With HSE06, we obtain for Ta2TiSi2C5 in P3m1, no. 156 a density of states N(E) averaged over approximately EF ± 0.2 eV of 0.173 states/eV per atom.
Calculations on W2CoPtNi2 in P4mm, no. 99 with PET-OMat-S (machine-learned potential) yield a mean atomic volume of 13.3 Å³/atom.
With TASK, we obtain for Mg2Ge5ZnO8 in P4mm (at 2 GPa) an absorption edge at α = 10 μm⁻¹ of 3.592 eV, a R(589 nm) of 16.23 %, a 589 nm refractive index of 2.349, an imaginary part of the refractive index at 589 nm of 0.011, a 193 nm refractive index of 2.105 and an imaginary part of the refractive index at 193 nm of 1.221.
Calculations on NiGeO3 in R-3 (R-3 order with 62% unlike pairs) with PET-OMat-S (machine-learned potential) (remark: not the ground state) yield a c44 of 54.97 GPa, a highest zone-center phonon frequency of the computed cell of 707.5 cm⁻¹, an E − E(R-3 order, 25% unlike pairs) of 149.7 meV atom⁻¹, a Poisson's ratio νH in the Hill approximation of 0.345, a polycrystalline longitudinal elastic wave velocity vl of 6.316 km s⁻¹ and an aggregate shear-wave velocity VS of 3.071 km s⁻¹.